Simulation summary

compound  space group  system  method  remark  (0/+) level relative to the valence band maximum [eV]  (0/+) level's depth below the conduction band minimum [eV]  (-/0) level relative to the valence band maximum [eV]  (-/0) level's depth below the conduction band minimum [eV]  (4-/-) level relative to the valence band maximum [eV]  (4-/-) level's depth below the conduction band minimum [eV]
HfO2 (hafnium oxide)  Pca21  Nb replacing Hf  HSE06  less sure for a partly filled d or f shell; the host's gap may be too narrow; this method missed its lab check  3.85  2.23  4.45  1.63  5.52  0.55